| Formula | Space group | System | Method | Remark | Result |
|---|---|---|---|---|---|
| GaAl3N4 | Cm, monoclinic | (001) plane strained biaxially by -0.75% | PBEsol | - | hole effective mass (harmonic mean over directions) 0.666 m₀; strain energy per atom 1.519 meV atom⁻¹; average in-plane stress (σxx + σyy)/2 (tensile > 0) -2.940 GPa |
| W4SSe6Te | Cm, monoclinic | (100) plane strained biaxially by -2.25% | r²SCAN+D3(BJ) | - | hole effective mass (harmonic mean over directions) 1.093 m₀; strain energy per atom 16.27 meV atom⁻¹; average in-plane stress (σxx + σyy)/2 (tensile > 0) -5.696 GPa |
| double perovskite Ca2TiSiO6 | - | - | r²SCAN+D3(BJ) | doubtful | hole effective mass (harmonic mean over directions) 1.046 m₀ |
| Ba2BiTaO6 | R-3, rhombohedral | (0001) in-plane biaxial strain of -3%, no out-of-plane cell relaxation | PBEsol | - | hole effective mass (harmonic mean over directions) 0.387 m₀ |
| ZrS2 | Pca21 | -0.75% uniaxial strain along [100] | RPBE | - | hole effective mass (harmonic mean over directions) 0.406 m₀ |
| smithsonite (zinc carbonate) | - | (0001) in-plane biaxial strain of +2.25%, no out-of-plane cell relaxation | PBEsol | - | hole effective mass (harmonic mean over directions) 1.701 m₀; strain energy per atom 9.650 meV atom⁻¹; average in-plane stress (σxx + σyy)/2 (tensile > 0) 7.513 GPa |
| W3MoS2Se6 | P3m1 | +1.2% uniaxial strain along [11-20] | PBE+D3(BJ) | - | hole effective mass (harmonic mean over directions) 0.956 m₀; strain energy per atom 1.553 meV atom⁻¹; σ_uniaxial (tensile > 0) 2.290 GPa |
| Cd4SeTe3 | P3m1 | +2% biaxial strain in the (0001) plane, other dimensions held | PW91 | - | hole effective mass (harmonic mean over directions) 0.123 m₀ |
| PbMgSeTe | P3m1, trigonal | - | GLLB-SC | - | hole effective mass (harmonic mean over directions) 0.497 m₀ |
| aluminum chloride (AlCl3) | C2/m, monoclinic | - | PBE+D3 | - | hole effective mass (harmonic mean over directions) 1.583 m₀ |
| jadeite (NaAlSi2O6) | C2/c, monoclinic | (001) in-plane biaxial strain of +1.5%, no out-of-plane cell relaxation | mBJ | - | hole effective mass (harmonic mean over directions) 3.485 m₀ |
| ZrSnGe2O8 | Cmmm, orthorhombic | - | PBEsol | - | hole effective mass (harmonic mean over directions) 1.539 m₀; isotropic shear modulus μ (Hill approximation) 105.0 GPa; isotropic Young's modulus in the Voigt–Reuss–Hill (VRH) scheme 270.6 GPa; ν_VRH 0.289; longitudinal wave speed cL in a polycrystal 7.621 km/s |
| BaSrHfTiO6 | P42/mmc | - | PBEsol | doubtful | hole effective mass (harmonic mean over directions) 1.265 m₀ |
| AuYTe2 | P3m1, trigonal | - | revPBE | doubtful: the gap is so narrow that the bands may be inverted | hole effective mass (harmonic mean over directions) 0.077 m₀ |
| Cd3ZnTe4 | Cm, monoclinic | (001) plane strained biaxially by -3% | LDA | - | hole effective mass (harmonic mean over directions) 0.184 m₀; strain energy per atom 11.29 meV atom⁻¹; average in-plane stress (σxx + σyy)/2 (tensile > 0) -1.931 GPa |
| alpha-quartz-type iron phosphate | P3_121, trigonal | (11-20) plane strained biaxially by -1% | PBEsol | not the ground state; doubtful: the result may have an error that comes from the set-up or the analysis | hole effective mass (harmonic mean over directions) 3.923 m₀ |